First-principles data

At the PBEsol on HSE06 geometries level, Mg on Al's site next to Y on Al's site in α-Al2O3 (R-3c) (charge 0, spin 1/2, about C1 symmetry, nucleus: O with 2 Al at 1.85 to 1.92 Å, 1 Mg at 2.00 Å and 1 Y at 2.11 Å, 2.22 Å from the atom with the most spin) shows an isotropic ¹⁷O hyperfine coupling a of -41.3 MHz, an axial ¹⁷O hyperfine coupling b (A∥ = a + 2b) of -44.0 MHz, a quadrupole coupling eQVzz/h of ¹⁷O of -4.02 MHz and a net spin on the atom (in its Voronoi cell) of 0.273 electrons.

At the PBEsol on HSE06 geometries level, the carbon-niobium pair (CO–NbHf) in monoclinic hafnium dioxide (P21/c, monoclinic) (charge +2, spin 1/2, on the O site with 3 Hf at a mean 2.08 Å, about C1 symmetry, nucleus: O with 1 Nb at 1.99 Å and 2 Hf at 2.12 to 2.20 Å, 2.59 Å from the atom with the most spin) shows an isotropic ¹⁷O hyperfine coupling a of -9.01 MHz, an axial ¹⁷O hyperfine coupling b (A∥ = a + 2b) of -10.9 MHz, a quadrupole coupling eQVzz/h of ¹⁷O of -1.57 MHz and a net spin on the atom (in its Voronoi cell) of 0.075 electrons.

According to hybrid DFT (HSE06), the carbon-strontium pair (CO–SrZr) in monoclinic zirconium oxide (charge -1, spin 1/2, on the O site with 3 Zr at a mean 2.09 Å, about C1 symmetry, nucleus: O with 3 Zr at 2.07 to 2.10 Å, 2.76 Å from the atom with the most spin) has an isotropic ¹⁷O hyperfine coupling a of -14.4 MHz, an axial ¹⁷O hyperfine coupling b (A∥ = a + 2b) of -4.50 MHz, a net spin on the atom (in its Voronoi cell) of 0.030 electrons, a net s spin on the atom (in its PAW sphere) of 0.002 electrons and a net p spin on the atom (in its PAW sphere) of 0.021 electrons.

According to r2SCAN on HSE06 geometries, Li on Ga's site next to Ti on Ga's site in β-Ga2O3 (C2/m) (charge +1, spin 1, on the Ga site with 4 O at a mean 1.84 Å and the Ga site with 6 O at a mean 2.00 Å, about C1 symmetry, nucleus: O with 3 Ga at 1.85 to 2.01 Å, 2.48 Å from the atom with the most spin) (remark: in a test radical the isotropic part was over 25% off the all-electron value) has an isotropic ¹⁷O hyperfine coupling a of -21.2 MHz and an axial ¹⁷O hyperfine coupling b (A∥ = a + 2b) of -14.7 MHz.

According to PBEsol on HSE06 geometries, the gallium-lithium pair (Ga_Si–Li_i) in α-quartz silicon dioxide (charge +1, spin 1/2, about C1 symmetry, nucleus: O with 2 Si at 1.59 to 1.64 Å, 2.54 Å from the atom with the most spin) (remark: HSE06, which gave the structure, may spread the hole too far) has an isotropic ¹⁷O hyperfine coupling a of -1.28 MHz, an axial ¹⁷O hyperfine coupling b (A∥ = a + 2b) of -12.4 MHz, a quadrupole coupling eQVzz/h of ¹⁷O of -4.75 MHz and a net spin on the atom (in its Voronoi cell) of 0.074 electrons.

At the hybrid DFT (HSE06) level, the silicon-zinc pair (SiIn–ZnIn) in bixbyite indium sesquioxide (Ia-3, cubic) (charge +1, spin 1/2, on the In site with 6 O at a mean 2.19 Å and the In site with 6 O at a mean 2.19 Å, about C1 symmetry, nucleus: O with 3 In at 2.12 to 2.20 Å and 1 O at 2.23 Å, with the most spin) (remark: a lower, rearranged state exists) shows an isotropic ¹⁷O hyperfine coupling a of -69.4 MHz, an axial ¹⁷O hyperfine coupling b (A∥ = a + 2b) of -90.4 MHz, a quadrupole coupling eQVzz/h of ¹⁷O of -7.60 MHz, a field-gradient asymmetry η of 0.07, a net spin on the atom (in its Voronoi cell) of 0.569 electrons and a net s spin on the atom (in its PAW sphere) of 0.013 electrons.